Calculated properties

Within r2SCAN on HSE06 geometries, a boron-for-gallium substitution neighboring a fluorine interstitial defect (B$_\text{Ga}$–F$_\text{i}$) in gallium nitride (GaN) (charge 0, spin 1/2, about Cs symmetry, nucleus: Ga with 4 N at 1.94 to 1.96 Å, 2.97 Å from the atom with the most spin, mean of 2 alike) (remark: the isotropic part lacks core polarization; in a test radical the isotropic part was over 25% off the all-electron value) is found to have an A$_{iso}$(⁶⁹Ga) of -2.81 MHz and a ⁶⁹Ga anisotropic hyperfine parameter b (A∥ = a + 2b) of 0.52 MHz.